Calculated properties

Task: estimate the r2SCAN+rVV10 result for C$_{12}$H$_{9}$AuCl$_{3}$N$_{3}$ (P$\bar{1}$).
Answer: occupation n_1s per H atom 0.7, barycentre of the filled part of the H 1s band referenced to the valence band edge E$_{v}$ -6.30 eV, occupation n_3p per Cl atom 5.5 and barycentre of the filled part of the Cl 3p band referenced to the valence band edge E$_{v}$ -2.13 eV

Q: What does r2SCAN+rVV10 give for C$_{5}$H$_{4}$OS$_{3}$ (P2$_{1}$/c)?
A: The occupation n_3p per S atom is 3.8 and the barycentre of the filled part of the S 3p band referenced to the valence band edge E$_{v}$ is -3.92 eV.

Q: What does DFT (r2SCAN) give for Sc$_{5}$Mn (C2/m)?
A: The occupation n_3d per Sc atom is 1.9, the centre of gravity of the occupied Sc 3d states with respect to the Fermi energy is -1.06 eV, the occupation n_3d per Mn atom is 5.5 and the centre of gravity of the occupied Mn 3d states with respect to the Fermi energy is -3.42 eV.

Q: What does r2SCAN+U give for NaNpGeO5 (C2/c)?
A: The occupation n_4p per Ge atom is 0.9, the barycentre of the filled part of the Ge 4p band referenced to the valence band edge E$_{v}$ is -4.43 eV, the occupation n_2p per O atom is 4.8 and the barycentre of the filled part of the O 2p band referenced to the valence band edge E$_{v}$ is -2.79 eV.

Task: estimate the DFT (r2SCAN) result for TiCoSi (Pnma).
Answer: occupation n_3d per Ti atom 2.9, centre of gravity of the occupied Ti 3d states with respect to the Fermi energy -2.05 eV, occupation n_3d per Co atom 8.0, centre of gravity of the occupied Co 3d states with respect to the Fermi energy -2.15 eV, occupation n_3p per Si atom 3.2 and centre of gravity of the occupied Si 3p states with respect to the Fermi energy -3.65 eV

Q: What does r2SCAN+U+rVV10 give for K$_{3}$Na$_{3}$VI$_{8}$ (R$\bar{3}$m)?
A: The occupation n_3p per K atom is 6.0, the barycentre of the filled part of the K 3p band referenced to the valence band edge E$_{v}$ is -13.23 eV, the occupation n_3d per V atom is 3.6, the barycentre of the filled part of the V 3d band referenced to the valence band edge E$_{v}$ is -0.51 eV, the occupation n_5p per I atom is 5.7 and the barycentre of the filled part of the I 5p band referenced to the valence band edge E$_{v}$ is -1.69 eV.

Q: What does r2SCAN+rVV10 give for C$_{22}$H$_{16}$F$_{6}$N$_{4}$O$_{8}$S$_{2}$U (P$\bar{1}$)?
A: The occupation n_5f per U atom is 2.7, the barycentre of the filled part of the U 5f band referenced to the valence band edge E$_{v}$ is -2.11 eV, the occupation n_2p per C atom is 2.7, the barycentre of the filled part of the C 2p band referenced to the valence band edge E$_{v}$ is -4.99 eV, the occupation n_2p per O atom is 4.7 and the barycentre of the filled part of the O 2p band referenced to the valence band edge E$_{v}$ is -3.22 eV.

Q: What does DFT (r2SCAN) give for Sr$_{2}$BiRhO$_{6}$ (C2/m)?
A: The occupation n_6s per Bi atom is 1.1, the barycentre of the filled part of the Bi 6s band referenced to the valence band edge E$_{v}$ is -9.93 eV, the occupation n_6p per Bi atom is 1.2, the barycentre of the filled part of the Bi 6p band referenced to the valence band edge E$_{v}$ is -5.55 eV, the occupation n_4d per Rh atom is 7.2 and the barycentre of the filled part of the Rh 4d band referenced to the valence band edge E$_{v}$ is -2.62 eV.

Task: estimate the r2SCAN+U result for Ba$_{2}$NiMnClF$_{7}$ (P2$_{1}$/m).
Answer: occupation n_3p per Cl atom 5.7, barycentre of the filled part of the Cl 3p band referenced to the valence band edge E$_{v}$ -2.85 eV, occupation n_2p per F atom 5.8 and barycentre of the filled part of the F 2p band referenced to the valence band edge E$_{v}$ -4.05 eV

Task: estimate the DFT (r2SCAN) result for ScCrRh$_{4}$Al$_{2}$ (P4/mmm).
Answer: occupation n_3d per Sc atom 1.8, centre of gravity of the occupied Sc 3d states with respect to the Fermi energy -3.05 eV, occupation n_3d per Cr atom 4.8, centre of gravity of the occupied Cr 3d states with respect to the Fermi energy -2.10 eV, occupation n_4d per Rh atom 8.4 and centre of gravity of the occupied Rh 4d states with respect to the Fermi energy -3.04 eV

Task: estimate the DFT (r2SCAN) result for La$_{2}$Cu$_{3}$Zn$_{2}$ (C2/m).
Answer: occupation n_5d per La atom 2.5, centre of gravity of the occupied La 5d states with respect to the Fermi energy -2.03 eV, occupation n_4f per La atom 0.2, centre of gravity of the occupied La 4f states with respect to the Fermi energy -1.64 eV, occupation n_3d per Cu atom 9.7 and centre of gravity of the occupied Cu 3d states with respect to the Fermi energy -3.26 eV

Task: estimate the DFT (r2SCAN) result for BaCu3GaS4 (P3221).
Answer: occupation n_4p per Ga atom 1.7, occupation n_3p per S atom 5.0 and barycentre of the filled part of the S 3p band referenced to the valence band edge E$_{v}$ -3.77 eV